V2MgB6 (P6/mmm, No. 191) was studied in GAM, where its E_form equals -0.47 eV/atom.